Simulation summary

Task: estimate the HSE06+BSE result for SrCaW2O8 (space group I-4, No. 82).
Answer: binding energy of the lowest direct exciton 1.698 eV, energy of the lowest bright exciton 4.575 eV and refractive index at 589 nm with excitons 1.993

Q: What does HSE06+BSE give for low quartz (silica)?
A: The binding energy of the lowest direct exciton is 1.323 eV and the refractive index at 589 nm with excitons is 1.585.
When it is measured, the exciton binding energy is 0.6 eV (α-quartz, single crystal, approximate, absorption edge minus first exciton peak) and the refractive index is 1.54 (quartz, natural).

Q: What does HSE06+BSE give for CaSb2HfO6 (space group R3, No. 146) (in the unit cell of CaSb2TiO6)?
A: The binding energy of the lowest direct exciton is 0.402 eV, the energy of the lowest bright exciton is 3.731 eV and the refractive index at 589 nm with excitons is 2.426.

Task: estimate the G0W0+BSE result for NaInTiF6 (space group P312, No. 149).
Answer: binding energy of the lowest direct exciton 1.348 eV, energy of the lowest bright exciton 5.170 eV and refractive index at 589 nm with excitons 1.627

Q: What does HSE06+BSE give for lanthanum arsenate (space group I4_1/amd, No. 141) (in the unit cell of LaVO4) (remark: doubtful)?
A: The binding energy of the lowest direct exciton is 0.894 eV and the refractive index at 589 nm with excitons is 1.890.

Task: estimate the HSE06+BSE result for LaYTa2O8 (space group P2, No. 3) (under biaxial strain of +2.4% in the (001) plane, other dimensions fixed) (remark: doubtful).
Answer: binding energy of the lowest direct exciton 1.020 eV and refractive index at 589 nm with excitons 2.164

Q: What does HSE06+BSE give for BaSeSO6 (space group R3, No. 146)?
A: The binding energy of the lowest direct exciton is 2.801 eV, the energy of the lowest bright exciton is 3.641 eV and the refractive index at 589 nm with excitons is 1.662.

Q: What does HSE06+BSE give for Sn2ZrF8 (space group C2/m, No. 12)?
A: The binding energy of the lowest direct exciton is 1.055 eV, the energy of the lowest bright exciton is 4.044 eV and the refractive index at 589 nm with excitons is 1.881.

Task: estimate the G0W0+BSE result for oxalic acid (space group P2_1/c, No. 14).
Answer: binding energy of the lowest direct exciton 3.128 eV, energy of the lowest bright exciton 6.573 eV and refractive index at 589 nm with excitons 1.576

Task: estimate the HSE06+BSE result for GeSiN2O (space group Cm) (+1.5% biaxial strain in the (001) plane, other dimensions held).
Answer: binding energy of the lowest direct exciton 0.494 eV, energy of the lowest bright exciton 4.689 eV and refractive index at 589 nm with excitons 1.998

Task: estimate the HSE06+BSE result for YGaF6 (space group Fm-3m, No. 225).
Answer: binding energy of the lowest direct exciton 2.218 eV, energy of the lowest bright exciton 7.317 eV and refractive index at 589 nm with excitons 1.488

Task: estimate the G0W0+BSE result for Mg2HfTiO6 (space group R3, No. 146).
Answer: binding energy of the lowest direct exciton 1.180 eV, energy of the lowest bright exciton 5.041 eV and refractive index at 589 nm with excitons 2.117

Q: What does HSE06+BSE give for germania (space group Ama2, No. 40)?
A: The binding energy of the lowest direct exciton is 1.205 eV, the energy of the lowest bright exciton is 4.656 eV and the refractive index at 589 nm with excitons is 1.700.
Experimentally, GeO2 (amorphous) has a refractive index of 1.607 (at 589 nm).

Task: estimate the HSE06+BSE result for SnBr4 (space group P-43m) (on the lattice of SnCl4).
Answer: binding energy of the lowest direct exciton 0.816 eV and energy of the lowest bright exciton 2.358 eV

Task: estimate the HSE06+BSE result for magnesium metavanadate (space group C2/m, No. 12).
Answer: binding energy of the lowest direct exciton 1.778 eV, energy of the lowest bright exciton 2.678 eV and refractive index at 589 nm with excitons 2.147

Q: What does HSE06+BSE give for LiAgTeBr6 (space group R3, No. 146)?
A: The binding energy of the lowest direct exciton is 0.866 eV and the energy of the lowest bright exciton is 2.377 eV.